Relaxed structures from a DFT study of these cases:
- H2 adsorbed on Si(100)-(2×1), with one H on each dimer atom, carrying the product of Si-H* + Ru(cymene)(chd) → Si-Ru(cymene)(chd·H)*
- the reaction Ru(cymene)(chd·H)* + H2 → RuH(cymene)* + chd·H2 on Si(100)-(2×1), with one H on each dimer atom, carrying the product of Si-H* + Ru(cymene)(chd) → Si-Ru(cymene)(chd·H)*
- the reaction Ru(cymene)(chd·H)* + H2 → Ru(chd·H)(H2)* + cymene (with further changes of bonds) on Si(100)-(2×1), with one H on each dimer atom, carrying the product of Si-H* + Ru(cymene)(chd) → Si-Ru(cymene)(chd·H)*

They can include metastable forms and reference structures, such as a clean host or a free molecule. Learned potentials proposed many of the starting structures, and made any amorphous part.

A slab (C16H46RuSi56), relaxed in r2SCAN+rVV10 with the first 32 atoms held:
119
Lattice="10.8715 0 0 0 10.8715 0 0 0 30" pbc="T T F"
H 0.806 0.806 6.006
H 6.239 0.804 6
H 1.912 1.912 6.006
H 7.35 1.914 6
H 3.524 3.524 6.006
H 8.957 3.522 6
H 4.63 4.63 6.006
H 10.068 4.632 6
H 0.804 6.239 6
H 6.242 6.242 6.006
H 7.348 7.348 6.006
H 1.914 7.35 6
H 3.522 8.957 6
H 8.959 8.959 6.006
H 4.632 10.068 6
H 10.066 10.066 6.006
Si 0 0 6.928
Si 5.436 0 6.928
Si 2.718 2.718 6.928
Si 8.154 2.718 6.928
Si 0 5.436 6.928
Si 5.436 5.436 6.928
Si 2.718 8.154 6.928
Si 8.154 8.154 6.928
Si 4.077 1.359 8.287
Si 9.513 1.359 8.287
Si 1.359 4.077 8.287
Si 6.795 4.077 8.287
Si 4.077 6.795 8.287
Si 9.513 6.795 8.287
Si 1.359 9.513 8.287
Si 6.795 9.513 8.287
Si 8.129 0.02 9.649
Si 5.457 2.692 9.64
Si 10.853 2.738 9.641
Si 8.175 5.415 9.636
Si 0.028 8.131 9.641
Si 5.404 8.185 9.646
Si 2.741 10.848 9.645
Si 2.698 5.461 9.651
Si 1.362 1.356 10.92
Si 4.073 4.061 10.921
Si 6.791 6.798 10.905
Si 9.527 9.514 10.918
Si 6.767 1.341 11.085
Si 9.515 4.081 11.066
Si 1.378 6.822 11.091
Si 4.067 9.517 11.1
Si 2.727 2.692 12.249
Si 5.435 5.434 12.216
Si 8.157 8.152 12.216
Si 0.022 10.86 12.244
Si 8.144 2.708 12.436
Si 0.015 5.449 12.45
Si 5.392 0.007 12.524
Si 2.706 8.195 12.537
Si 9.574 1.29 13.67
Si 1.433 4.012 13.685
Si 6.724 4.13 13.68
Si 4.167 6.718 13.724
Si 9.464 6.876 13.692
Si 6.863 9.423 13.712
Si 3.92 1.4 13.819
Si 1.31 9.679 13.825
Si 0.455 2.258 14.883
Si 4.932 3.225 14.906
Si 3.229 4.917 14.915
Si 7.711 5.88 14.884
Si 6.028 7.565 14.91
Si 10.345 8.685 14.922
Si 8.646 10.383 14.901
Si 2.166 0.56 15.25
H 3.366 8.516 15.982
H 10.749 2.809 16.149
H 5.116 10.302 16.087
H 5.326 2.941 16.316
H 2.866 5.263 16.325
H 8.073 5.512 16.289
H 5.763 7.842 16.349
H 10.607 8.319 16.344
H 8.275 10.768 16.298
C 3.553 9.031 16.917
H 10.793 0.423 16.997
H 1.549 7.265 17.032
C 4.551 10.05 16.978
H 6.194 1.159 17.247
Ru 2.583 10.861 17.584
H 0.875 2.449 17.701
C 0.505 0.355 17.915
H 2.348 1.67 18.035
C 1.836 7.536 18.045
C 2.799 8.676 18.057
C 4.785 10.764 18.165
C 5.899 0.902 18.27
C 1.159 1.614 18.342
H 4.612 2.633 18.535
H 2.308 6.661 18.504
H 7.395 10.197 18.454
H 0.938 7.773 18.617
H 10.059 9.636 18.594
H 6.31 2.912 18.94
C 10.726 10.42 18.944
C 7.099 0.245 18.961
H 7.96 0.917 18.965
C 5.497 2.185 18.99
C 3.028 9.407 19.256
C 3.981 10.436 19.298
C 1.01 1.996 19.811
H 0.064 2.545 19.878
H 5.289 2.003 20.048
H 6.859 10.868 19.999
H 1.799 2.689 20.113
H 2.415 9.193 20.124
H 4.103 0.137 20.21
C 0.027 10.609 20.261
C 0.939 0.809 20.774
H 1.947 0.405 20.932
H 10.39 9.971 20.976
H 0.607 1.16 21.755

A slab (C16H48RuSi56), relaxed in r2SCAN+rVV10 with the first 32 atoms held:
121
Lattice="10.8715 0 0 0 10.8715 0 0 0 30" pbc="T T F"
H 0.806 0.806 6.006
H 6.239 0.804 6
H 1.912 1.912 6.006
H 7.35 1.914 6
H 3.524 3.524 6.006
H 8.957 3.522 6
H 4.63 4.63 6.006
H 10.068 4.632 6
H 0.804 6.239 6
H 6.242 6.242 6.006
H 7.348 7.348 6.006
H 1.914 7.35 6
H 3.522 8.957 6
H 8.959 8.959 6.006
H 4.632 10.068 6
H 10.066 10.066 6.006
Si 0 0 6.928
Si 5.436 0 6.928
Si 2.718 2.718 6.928
Si 8.154 2.718 6.928
Si 0 5.436 6.928
Si 5.436 5.436 6.928
Si 2.718 8.154 6.928
Si 8.154 8.154 6.928
Si 4.077 1.359 8.287
Si 9.513 1.359 8.287
Si 1.359 4.077 8.287
Si 6.795 4.077 8.287
Si 4.077 6.795 8.287
Si 9.513 6.795 8.287
Si 1.359 9.513 8.287
Si 6.795 9.513 8.287
Si 8.13 0.019 9.65
Si 5.458 2.691 9.64
Si 10.853 2.738 9.641
Si 8.176 5.415 9.637
Si 0.028 8.131 9.642
Si 5.405 8.185 9.646
Si 2.741 10.847 9.645
Si 2.697 5.462 9.65
Si 1.361 1.355 10.92
Si 4.074 4.063 10.918
Si 6.792 6.799 10.906
Si 9.528 9.514 10.921
Si 6.769 1.34 11.084
Si 9.516 4.081 11.067
Si 1.378 6.823 11.091
Si 4.067 9.516 11.1
Si 2.727 2.694 12.244
Si 5.434 5.435 12.214
Si 8.158 8.152 12.219
Si 0.024 10.86 12.248
Si 8.145 2.706 12.436
Si 0.016 5.45 12.449
Si 5.395 0.005 12.523
Si 2.708 8.195 12.539
Si 9.575 1.289 13.674
Si 1.434 4.012 13.682
Si 6.725 4.129 13.674
Si 4.168 6.717 13.726
Si 9.466 6.876 13.695
Si 6.864 9.421 13.716
Si 3.923 1.402 13.809
Si 1.314 9.681 13.83
Si 0.457 2.259 14.883
Si 4.933 3.225 14.9
Si 3.229 4.914 14.913
Si 7.712 5.875 14.883
Si 6.029 7.561 14.913
Si 10.348 8.686 14.924
Si 8.648 10.382 14.907
Si 2.175 0.569 15.247
H 3.469 8.62 15.954
H 10.753 2.809 16.15
H 5.211 10.412 16.102
H 5.326 2.938 16.309
H 2.866 5.253 16.324
H 8.074 5.492 16.282
H 10.614 8.32 16.347
H 8.277 10.764 16.307
H 5.761 7.836 16.351
C 3.645 9.121 16.899
H 10.842 0.463 17.025
H 1.647 7.348 16.963
C 4.637 10.145 16.983
H 6.252 1.268 17.294
Ru 2.641 0.047 17.58
H 0.919 2.502 17.697
H 8.554 7.834 17.829
C 0.566 0.407 17.935
H 2.4 1.735 18.018
C 1.926 7.597 17.985
C 2.881 8.743 18.026
C 4.846 10.848 18.181
C 5.939 1.007 18.309
C 1.219 1.674 18.341
H 2.401 6.714 18.424
H 8.044 7.792 18.369
H 4.614 2.717 18.528
H 7.475 10.347 18.527
H 1.023 7.815 18.556
H 10.127 9.696 18.646
C 7.138 0.381 19.031
C 5.49 2.285 19.015
H 6.292 3.024 18.991
C 10.798 10.482 18.98
H 7.977 1.079 19.061
C 3.096 9.457 19.239
C 4.039 10.492 19.304
C 1.092 2.068 19.809
H 0.149 2.621 19.888
H 6.878 0.121 20.061
H 5.248 2.099 20.064
H 1.887 2.762 20.094
H 2.477 9.227 20.098
H 4.15 0.18 20.225
C 0.114 10.686 20.292
C 1.034 0.889 20.783
H 2.043 0.484 20.928
H 10.483 10.057 21.02
H 0.718 1.248 21.766

A slab (C10H38RuSi56), relaxed in r2SCAN+rVV10 with the first 32 atoms held:
105
Lattice="10.8715 0 0 0 10.8715 0 0 0 30" pbc="T T F"
H 0.806 0.806 6.006
H 6.239 0.804 6
H 1.912 1.912 6.006
H 7.35 1.914 6
H 3.524 3.524 6.006
H 8.957 3.522 6
H 4.63 4.63 6.006
H 10.068 4.632 6
H 0.804 6.239 6
H 6.242 6.242 6.006
H 7.348 7.348 6.006
H 1.914 7.35 6
H 3.522 8.957 6
H 8.959 8.959 6.006
H 4.632 10.068 6
H 10.066 10.066 6.006
Si 0 0 6.928
Si 5.436 0 6.928
Si 2.718 2.718 6.928
Si 8.154 2.718 6.928
Si 0 5.436 6.928
Si 5.436 5.436 6.928
Si 2.718 8.154 6.928
Si 8.154 8.154 6.928
Si 4.077 1.359 8.287
Si 9.513 1.359 8.287
Si 1.359 4.077 8.287
Si 6.795 4.077 8.287
Si 4.077 6.795 8.287
Si 9.513 6.795 8.287
Si 1.359 9.513 8.287
Si 6.795 9.513 8.287
Si 8.127 0.024 9.639
Si 5.457 2.696 9.64
Si 8.182 5.41 9.643
Si 2.695 5.456 9.641
Si 0.023 8.129 9.64
Si 5.41 8.184 9.641
Si 10.859 2.734 9.651
Si 2.736 10.855 9.652
Si 4.069 4.068 10.916
Si 6.796 6.8 10.904
Si 9.511 9.515 10.907
Si 1.363 1.36 10.951
Si 6.789 1.358 11.078
Si 9.522 4.074 11.083
Si 1.359 6.791 11.077
Si 4.076 9.518 11.087
Si 5.433 5.443 12.208
Si 8.156 8.153 12.22
Si 10.86 10.861 12.247
Si 2.733 2.713 12.275
Si 5.433 0.009 12.493
Si 8.154 2.714 12.471
Si 0.009 5.434 12.489
Si 2.71 8.153 12.476
Si 9.567 1.282 13.734
Si 6.724 4.167 13.686
Si 4.157 6.724 13.706
Si 9.438 6.872 13.713
Si 6.875 9.436 13.71
Si 1.292 9.585 13.73
Si 4.01 1.419 13.784
Si 1.447 4.018 13.759
Si 0.575 2.132 14.85
Si 4.96 3.246 14.925
Si 3.25 4.944 14.947
Si 7.647 5.943 14.922
Si 5.947 7.647 14.924
Si 10.366 8.654 14.937
Si 8.655 10.353 14.946
Si 2.199 0.488 14.972
H 0.096 0.186 16.277
H 5.429 2.925 16.304
H 2.882 5.352 16.339
H 8.017 5.555 16.32
H 5.569 8.02 16.325
H 10.721 8.25 16.334
H 8.247 10.717 16.338
H 0.317 2.43 16.46
Ru 1.167 1.039 17.088
H 4.708 1.693 17.805
H 3.653 3.978 18.011
H 3.506 10.358 18.02
H 1.299 9.238 18.23
H 9.684 9.537 18.334
C 2.651 0.056 18.365
C 1.399 10.282 18.497
C 2.828 1.431 18.713
C 4.221 2.008 18.734
H 5.275 3.886 18.689
C 4.251 3.527 18.802
C 0.246 0.145 18.919
H 8.975 0.167 18.936
C 1.671 2.154 19.045
C 9.795 10.334 19.069
C 0.399 1.521 19.172
H 1.739 3.22 19.22
H 10.402 2.114 19.431
H 5.06 0.312 19.834
H 3.881 3.885 19.767
C 5.009 1.4 19.902
H 6.029 1.788 19.904
H 9.71 9.892 20.066
H 4.543 1.659 20.856

A slab (C16H48RuSi56), relaxed in r2SCAN+rVV10 with the first 32 atoms held:
121
Lattice="10.8715 0 0 0 10.8715 0 0 0 30" pbc="T T F"
H 0.806 0.806 6.006
H 6.239 0.804 6
H 1.912 1.912 6.006
H 7.35 1.914 6
H 3.524 3.524 6.006
H 8.957 3.522 6
H 4.63 4.63 6.006
H 10.068 4.632 6
H 0.804 6.239 6
H 6.242 6.242 6.006
H 7.348 7.348 6.006
H 1.914 7.35 6
H 3.522 8.957 6
H 8.959 8.959 6.006
H 4.632 10.068 6
H 10.066 10.066 6.006
Si 0 0 6.928
Si 5.436 0 6.928
Si 2.718 2.718 6.928
Si 8.154 2.718 6.928
Si 0 5.436 6.928
Si 5.436 5.436 6.928
Si 2.718 8.154 6.928
Si 8.154 8.154 6.928
Si 4.077 1.359 8.287
Si 9.513 1.359 8.287
Si 1.359 4.077 8.287
Si 6.795 4.077 8.287
Si 4.077 6.795 8.287
Si 9.513 6.795 8.287
Si 1.359 9.513 8.287
Si 6.795 9.513 8.287
Si 8.129 0.02 9.649
Si 5.457 2.692 9.64
Si 10.853 2.738 9.642
Si 8.175 5.415 9.636
Si 0.029 8.131 9.641
Si 5.404 8.185 9.646
Si 2.741 10.848 9.644
Si 2.698 5.46 9.651
Si 1.362 1.356 10.92
Si 4.074 4.062 10.922
Si 6.791 6.798 10.906
Si 9.528 9.514 10.917
Si 6.768 1.342 11.085
Si 9.515 4.081 11.067
Si 1.378 6.822 11.091
Si 4.067 9.517 11.1
Si 2.728 2.691 12.249
Si 5.436 5.435 12.218
Si 8.16 8.151 12.214
Si 0.023 10.86 12.244
Si 8.144 2.708 12.438
Si 0.015 5.449 12.449
Si 5.393 0.008 12.523
Si 2.707 8.195 12.537
Si 9.576 1.29 13.67
Si 1.433 4.01 13.683
Si 6.724 4.13 13.682
Si 4.167 6.72 13.726
Si 9.465 6.876 13.692
Si 6.866 9.423 13.707
Si 3.921 1.399 13.821
Si 1.31 9.679 13.825
Si 0.457 2.256 14.885
Si 4.932 3.226 14.909
Si 3.226 4.917 14.913
Si 7.711 5.882 14.886
Si 6.03 7.569 14.907
Si 10.346 8.685 14.921
Si 8.647 10.382 14.899
Si 2.168 0.557 15.252
H 3.364 8.505 15.983
H 10.751 2.809 16.15
H 5.115 10.29 16.083
H 5.325 2.945 16.32
H 2.853 5.261 16.321
H 8.073 5.515 16.291
H 5.771 7.858 16.343
H 10.608 8.319 16.344
H 8.275 10.766 16.296
C 3.553 9.02 16.918
H 10.797 0.415 17.002
H 1.542 7.262 17.039
C 4.552 10.039 16.975
H 6.198 1.147 17.239
Ru 2.588 10.854 17.585
H 0.884 2.443 17.698
C 0.51 0.35 17.918
H 2.356 1.663 18.036
H 4.879 5.581 17.971
C 1.836 7.529 18.052
C 2.802 8.668 18.06
C 4.791 10.754 18.162
C 5.906 0.89 18.262
C 1.166 1.609 18.341
H 7.401 10.185 18.444
H 4.621 2.623 18.53
H 5.192 5.967 18.524
H 2.31 6.653 18.505
H 0.942 7.768 18.63
H 10.066 9.632 18.605
H 6.319 2.901 18.93
C 7.108 0.234 18.951
H 7.969 0.905 18.951
C 5.506 2.174 18.983
C 10.734 10.417 18.951
C 3.035 9.399 19.258
C 3.989 10.428 19.296
C 1.019 1.995 19.809
H 0.072 2.543 19.876
H 5.3 1.993 20.041
H 6.87 10.859 19.99
H 1.807 2.692 20.108
H 2.424 9.187 20.127
H 4.113 0.13 20.207
C 0.039 10.609 20.267
C 0.952 0.811 20.775
H 1.961 0.408 20.929
H 10.405 9.973 20.985
H 0.624 1.163 21.757

A slab (C16H48RuSi56), relaxed in r2SCAN+rVV10 with the first 32 atoms held:
121
Lattice="10.8715 0 0 0 10.8715 0 0 0 30" pbc="T T F"
H 0.806 0.806 6.006
H 6.239 0.804 6
H 1.912 1.912 6.006
H 7.35 1.914 6
H 3.524 3.524 6.006
H 8.957 3.522 6
H 4.63 4.63 6.006
H 10.068 4.632 6
H 0.804 6.239 6
H 6.242 6.242 6.006
H 7.348 7.348 6.006
H 1.914 7.35 6
H 3.522 8.957 6
H 8.959 8.959 6.006
H 4.632 10.068 6
H 10.066 10.066 6.006
Si 0 0 6.928
Si 5.436 0 6.928
Si 2.718 2.718 6.928
Si 8.154 2.718 6.928
Si 0 5.436 6.928
Si 5.436 5.436 6.928
Si 2.718 8.154 6.928
Si 8.154 8.154 6.928
Si 4.077 1.359 8.287
Si 9.513 1.359 8.287
Si 1.359 4.077 8.287
Si 6.795 4.077 8.287
Si 4.077 6.795 8.287
Si 9.513 6.795 8.287
Si 1.359 9.513 8.287
Si 6.795 9.513 8.287
Si 8.129 0.02 9.649
Si 5.457 2.691 9.64
Si 10.853 2.738 9.641
Si 8.176 5.415 9.636
Si 0.028 8.131 9.641
Si 5.404 8.185 9.646
Si 2.741 10.848 9.645
Si 2.698 5.461 9.651
Si 1.363 1.356 10.92
Si 4.074 4.062 10.921
Si 6.792 6.798 10.905
Si 9.527 9.514 10.918
Si 6.768 1.341 11.085
Si 9.515 4.081 11.066
Si 1.379 6.822 11.091
Si 4.067 9.517 11.1
Si 2.729 2.692 12.249
Si 5.437 5.434 12.216
Si 8.158 8.152 12.216
Si 0.024 10.86 12.243
Si 8.144 2.708 12.436
Si 0.016 5.449 12.449
Si 5.393 0.007 12.524
Si 2.708 8.195 12.537
Si 9.576 1.29 13.668
Si 1.434 4.013 13.684
Si 6.725 4.129 13.68
Si 4.168 6.718 13.724
Si 9.465 6.876 13.691
Si 6.864 9.422 13.712
Si 3.922 1.4 13.819
Si 1.311 9.68 13.826
Si 0.456 2.258 14.882
Si 4.933 3.225 14.907
Si 3.229 4.917 14.915
Si 7.713 5.88 14.884
Si 6.029 7.565 14.91
Si 10.346 8.685 14.921
Si 8.648 10.383 14.899
Si 2.169 0.561 15.251
H 3.365 8.514 15.983
H 10.747 2.812 16.145
H 5.118 10.297 16.082
H 5.326 2.94 16.317
H 2.867 5.264 16.325
H 8.077 5.513 16.289
H 5.763 7.842 16.349
H 10.607 8.317 16.343
H 8.279 10.768 16.297
C 3.554 9.03 16.917
H 10.799 0.407 16.988
H 1.55 7.268 17.038
C 4.554 10.047 16.975
H 6.207 1.149 17.239
Ru 2.589 10.86 17.585
H 0.867 2.438 17.694
C 0.508 0.343 17.907
H 2.341 1.668 18.051
C 1.84 7.536 18.051
C 2.804 8.676 18.06
C 4.796 10.759 18.161
C 5.917 0.889 18.262
C 1.15 1.607 18.339
H 7.405 10.174 18.432
H 2.311 6.66 18.507
H 4.642 2.626 18.551
H 0.944 7.775 18.626
H 10.074 9.612 18.581
C 7.117 0.221 18.945
H 7.981 0.888 18.948
H 6.346 2.894 18.937
C 10.732 10.401 18.934
C 5.53 2.171 18.993
C 3.037 9.408 19.258
C 3.991 10.438 19.295
C 0.983 1.988 19.806
H 0.026 2.519 19.867
H 6.879 10.842 19.983
H 5.335 1.982 20.052
H 1.756 2.696 20.114
H 2.426 9.197 20.127
H 4.114 0.142 20.205
C 0.03 10.59 20.251
C 0.93 0.798 20.766
H 1.945 0.407 20.915
H 10.397 9.947 20.965
H 0.6 1.141 21.751
H 3.701 2.449 22.096
H 3.418 1.935 22.549

A slab (C16H46RuSi56), relaxed in r2SCAN+rVV10 with the first 32 atoms held:
119
Lattice="10.8715 0 0 0 10.8715 0 0 0 30" pbc="T T F"
H 0.806 0.806 6.006
H 6.239 0.804 6
H 1.912 1.912 6.006
H 7.35 1.914 6
H 3.524 3.524 6.006
H 8.957 3.522 6
H 4.63 4.63 6.006
H 10.068 4.632 6
H 0.804 6.239 6
H 6.242 6.242 6.006
H 7.348 7.348 6.006
H 1.914 7.35 6
H 3.522 8.957 6
H 8.959 8.959 6.006
H 4.632 10.068 6
H 10.066 10.066 6.006
Si 0 0 6.928
Si 5.436 0 6.928
Si 2.718 2.718 6.928
Si 8.154 2.718 6.928
Si 0 5.436 6.928
Si 5.436 5.436 6.928
Si 2.718 8.154 6.928
Si 8.154 8.154 6.928
Si 4.077 1.359 8.287
Si 9.513 1.359 8.287
Si 1.359 4.077 8.287
Si 6.795 4.077 8.287
Si 4.077 6.795 8.287
Si 9.513 6.795 8.287
Si 1.359 9.513 8.287
Si 6.795 9.513 8.287
Si 8.13 0.019 9.649
Si 5.457 2.692 9.64
Si 10.853 2.738 9.641
Si 8.176 5.415 9.636
Si 0.029 8.131 9.641
Si 5.404 8.185 9.646
Si 2.741 10.847 9.644
Si 2.698 5.462 9.651
Si 1.362 1.355 10.919
Si 4.074 4.063 10.919
Si 6.792 6.799 10.905
Si 9.528 9.514 10.919
Si 6.768 1.341 11.084
Si 9.516 4.082 11.066
Si 1.379 6.823 11.091
Si 4.067 9.516 11.1
Si 2.727 2.694 12.244
Si 5.436 5.435 12.216
Si 8.158 8.152 12.216
Si 0.024 10.86 12.246
Si 8.145 2.707 12.436
Si 0.016 5.45 12.449
Si 5.394 0.006 12.521
Si 2.707 8.195 12.539
Si 9.575 1.29 13.67
Si 1.434 4.012 13.682
Si 6.726 4.13 13.678
Si 4.168 6.718 13.726
Si 9.466 6.877 13.691
Si 6.864 9.422 13.711
Si 3.922 1.402 13.81
Si 1.312 9.68 13.829
Si 0.456 2.259 14.882
Si 4.933 3.223 14.902
Si 3.23 4.914 14.913
Si 7.714 5.88 14.883
Si 6.031 7.564 14.91
Si 10.345 8.685 14.923
Si 8.647 10.384 14.902
Si 2.173 0.568 15.246
H 3.448 8.597 15.947
H 10.75 2.81 16.148
H 5.19 10.39 16.091
H 5.324 2.934 16.311
H 2.866 5.253 16.324
H 8.076 5.51 16.287
H 5.769 7.841 16.349
H 10.602 8.316 16.347
H 8.274 10.768 16.299
C 3.626 9.098 16.891
H 10.828 0.437 17.016
H 1.623 7.328 16.963
C 4.619 10.122 16.973
H 6.25 1.233 17.286
Ru 2.627 0.026 17.577
H 0.899 2.476 17.697
C 0.551 0.379 17.928
H 2.381 1.711 18.029
C 1.913 7.573 17.983
C 2.866 8.721 18.02
C 4.835 10.821 18.172
C 5.938 0.969 18.301
C 1.197 1.648 18.34
H 2.394 6.69 18.414
H 4.634 2.692 18.538
H 7.45 10.283 18.505
H 1.015 7.787 18.564
H 10.122 9.655 18.63
C 7.132 0.322 19.013
H 7.982 1.006 19.04
C 5.507 2.246 19.018
H 6.317 2.977 18.997
C 10.785 10.447 18.969
C 3.084 9.433 19.233
C 4.028 10.468 19.296
C 1.057 2.037 19.808
H 0.104 2.574 19.882
H 6.873 0.063 20.044
H 5.267 2.056 20.067
H 1.839 2.743 20.1
H 2.468 9.203 20.094
H 4.143 0.154 20.217
C 0.1 10.645 20.282
C 1.01 0.854 20.778
H 2.024 0.459 20.92
H 10.474 10.009 21.007
H 0.69 1.206 21.762

A slab (C6H34RuSi56), relaxed in r2SCAN+rVV10 with the first 32 atoms held:
97
Lattice="10.8715 0 0 0 10.8715 0 0 0 30" pbc="T T F"
H 0.806 0.806 6.006
H 6.239 0.804 6
H 1.912 1.912 6.006
H 7.35 1.914 6
H 3.524 3.524 6.006
H 8.957 3.522 6
H 4.63 4.63 6.006
H 10.068 4.632 6
H 0.804 6.239 6
H 6.242 6.242 6.006
H 7.348 7.348 6.006
H 1.914 7.35 6
H 3.522 8.957 6
H 8.959 8.959 6.006
H 4.632 10.068 6
H 10.066 10.066 6.006
Si 0 0 6.928
Si 5.436 0 6.928
Si 2.718 2.718 6.928
Si 8.154 2.718 6.928
Si 0 5.436 6.928
Si 5.436 5.436 6.928
Si 2.718 8.154 6.928
Si 8.154 8.154 6.928
Si 4.077 1.359 8.287
Si 9.513 1.359 8.287
Si 1.359 4.077 8.287
Si 6.795 4.077 8.287
Si 4.077 6.795 8.287
Si 9.513 6.795 8.287
Si 1.359 9.513 8.287
Si 6.795 9.513 8.287
Si 8.13 0.027 9.638
Si 5.462 2.693 9.639
Si 8.179 5.411 9.645
Si 2.695 5.458 9.637
Si 0.019 8.139 9.642
Si 5.418 8.176 9.639
Si 2.729 10.852 9.648
Si 10.856 2.729 9.662
Si 4.073 4.069 10.908
Si 6.796 6.794 10.917
Si 9.497 9.514 10.918
Si 1.336 1.32 10.965
Si 6.801 1.364 11.078
Si 9.52 4.084 11.091
Si 1.367 6.805 11.065
Si 4.078 9.516 11.064
Si 2.72 2.71 12.232
Si 5.434 5.429 12.22
Si 8.148 8.161 12.233
Si 10.818 10.835 12.304
Si 5.433 0 12.463
Si 8.156 2.72 12.486
Si 0.002 5.478 12.474
Si 2.731 8.156 12.461
Si 4.049 1.457 13.723
Si 1.442 4.034 13.69
Si 6.738 4.176 13.713
Si 4.161 6.72 13.709
Si 9.483 6.949 13.729
Si 6.85 9.445 13.711
Si 1.337 9.595 13.732
Si 9.554 1.283 13.77
Si 2.191 0.573 14.811
Si 0.506 2.267 14.905
Si 4.961 3.25 14.942
Si 3.236 4.93 14.927
Si 7.687 5.967 14.906
Si 5.952 7.643 14.927
Si 8.581 10.382 14.987
Si 10.18 8.614 15.298
H 2.603 8.278 15.712
H 1.759 7.811 15.85
H 2.764 10.66 16.111
Ru 1.469 9.409 16.222
H 0.177 2.684 16.301
H 5.325 2.878 16.343
H 2.849 5.311 16.323
H 8.046 5.576 16.303
H 5.568 8.014 16.325
H 8.084 10.839 16.326
H 9.554 7.886 16.467
H 10.549 0.664 17.249
C 0.501 0.057 17.612
H 1.948 1.633 17.694
H 10.04 9.227 17.974
C 0.18 9.608 17.996
H 3.417 8.692 18.178
C 2.555 9.35 18.154
H 3.717 0.27 18.287
C 1.606 0.806 18.321
C 1.275 8.747 18.28
H 1.123 7.69 18.461
C 2.778 10.75 18.683
H 1.186 1.266 19.223
H 2.901 10.694 19.771
